## lithium niobite (LiNbO2), point defect Au_Nb, 1 of 8 replaced
PBEsol results
total magnetization of the cell: 2.002 μ_B
maximum local spin moment: 0.302 μ_B

## cubic NbMo (111) surface (space group Fd-3m, no. 227), 11.1 Å thick layer
HISS results
remark: doubtful: it includes the strain energy of another functional's geometry
surface formation energy: 3.20 J m-2

## orthorhombic TcP3 (010) surface (space group Pnma, no. 62), 6.1 Å thick layer
r²SCAN results
work function Φ: 4.82 eV

## monoclinic Ag2HgSiSeTe3 (010) surface (space group Cm, no. 8), 8.8 Å thick layer
HSE06 results
average nearest-neighbour interatomic distance: 2.511 Å
vertical distance between the film's topmost and bottommost nuclei: 8.776 Å
shortest interatomic distance: 2.289 Å

## Co2Si-type Pd2Sn
WC results
calculated bandgap energy: 0.00 eV
measured: band gap 0 eV (C37, a metal, no gap)

## trigonal TaMo5 (11-20) surface (space group P-3m1, no. 164), 6.7 Å thick layer
r²SCAN+SOC results
work function Φ: 4.74 eV

## monoclinic Mo2SeTe3 (space group Cm, no. 8)
rVV10 results
E_f: -0.27 eV/atom

## monoclinic Sc2FeSi2 (space group C2/m, no. 12)
HISS results
calculated bandgap energy: 0.00 eV